DFT results

Within r2SCAN, a neutral Mo vacancy in Mo2Zn9Al3 [P-3m1] (42-atom cell, from the pure elements) is found to have a formation energy E_f of 2.96 eV.

A neutral Ni monovacancy (site 4 of 4) in Co3Ni7 [C2/m, monoclinic] (30-atom cell, Ni-rich) was studied in PBEsol, where its formation energy E_f equals 1.75 eV.

Within r²SCAN+D3(BJ), a neutral S vacancy (site 7 of 8) in WTiMo2S8 [P3m1] (36-atom cell, from the pure elements) is found to have a formation energy E_f of 3.43 eV.

A neutral Bi antisite on the Te site (next to 1 Bi, 1 Ge and 2 Sb) in GeBiSbTe4 [P2, monoclinic] (28-atom cell, from the pure elements) was studied in PBEsol, where its formation energy E_f equals 0.52 eV.